Calculated properties

We ran GW (G0W0 from PBEsol) on a nanosheet of indium tribromide (InBr₃) (C2/m) (3 layers thick) and found that its calculated smallest direct gap is 4.810 eV.
We ran hybrid DFT (HSE06) on Sr₂OTe (Cmcm) and found that its lattice constant a is 4.256 Å, its lattice constant b is 14.79 Å, its lattice constant c is 7.234 Å, its density is 4.651 g/cm³, its mean distance to the nearest neighbour is 2.654 Å and its shortest distance between two atoms is 2.396 Å.
When the (100) face of francium lithium mercury selenide FrLiHgSe₂ (I4̄m2) (4.4 Å thick layer) is calculated with hybrid DFT (HSE06), the ionization energy is 5.33 eV.
When Ni substituting for Mg in MgCu2SiS4 (Pmn21) (1 in 4) is calculated with DFT (PBEsol), the net spin moment of the cell is 1.972 μB and the largest spin moment on one atom is 0.951 μB.
When As incorporated on the Bi sublattice (site 3 of 3) in BiTeO₄ (P1) (substituted fraction x = 1/8) is calculated with DD-RSH-CAM, the calculated widest gap near the Fermi level is 4.381 eV and the calculated gap between filled and empty levels is 4.381 eV.
We ran DFT (PBEsol) on the neutral F interstitial in magnesium cadmium zinc oxide Mg₆CdZnO₈ (C2/m) (calculated in a cell of 32 atoms) and found that its net spin moment of the cell is 1 μB and its largest spin moment on one atom is 0.475 μB.
When a neutral missing vanadium atom (13-fold site) in V-Pd compound V₃Pd₂ (I4/mmm) (V-rich limit, 25-atom supercell) is calculated with SevenNet-0 (machine-learned potential), the formation energy is 1.69 eV.
We ran DSH on a neutral Te vacancy (3-fold site) in Ba2NiTe4O10Cl2 (P-1) (38-atom cell) and found that its calculated gap between filled and empty levels is 1.824 eV, its net spin moment of the cell is 2 μB and its largest spin moment on one atom is 1.518 μB.
When the (112̄0) face of titanium ruthenium aluminum nitride Ti₄RuAlN₂ (P6̄m2) (4.4 Å thick layer) is calculated with DFT (r2SCAN), the mean distance to the nearest neighbour is 2.152 Å, the distance between the film's outermost nuclei is 2.888 Å and the shortest distance between two atoms is 1.926 Å.
When the tin zinc oxide Sn₇ZnO₈ (Amm2) is calculated with HSE06+D3(BJ), the calculated widest gap near the Fermi level is 1.204 eV and the calculated gap between filled and empty levels is 1.204 eV.
We ran hybrid DFT (HSE06) on the (10-10) surface of HfOsAs (P-62m) (22.5 Å film) and found that its calculated band gap is 0.00 eV. Measurements on bulk HfOsAs (C22 (Fe2P type), P-62m) find a band gap of 0 eV (a metal, no gap).
We ran r²SCAN+D3(BJ)-ATM on a neutral missing As atom (site 3 of 4) in ordered InP₀.₅As₀.₅ (P3m1) (calculated in a cell of 48 atoms) and found that its largest spin moment on one atom is 0.091 μB.